wurtzite-derived BeN2Si by a calculation of effective masses (r2SCAN on HSE06's structure, without spin-orbit coupling) → holes' distance to the next band at their edge 0.03 eV
rutile-type O2Zr (P4_2/mnm) by r²SCAN → density 5.30 g/cm³, cohesive energy 7.47 eV/atom; vs expt.: O2Zr (monoclinic, P21/c): density 5.65 g/cm³; O2Zr (phase not stated): cohesive energy 7.7 eV per atom (heat of atomization, solid oxide)
B8PtTa7 (Pmmn), compare: mixture by LDA → volume in LDA 10.75 Å³ per atom, formation energy in LDA -0.826 eV per atom
Ga2Hg3S6 (P2_1) by r²SCAN → electronic permittivity by r2SCAN 6.70